Calculated properties

CrMnP2 [#164], lattice parameters set to CrMnAs2 values; GGA-PBE; N(E) within ~0.2 eV of E_F 0.639 states/eV per atom; average Fermi velocity 3.571 10⁵ m/s; spin polarization near E_F 14.66 %; highest spin moment of any atom 2.948 μB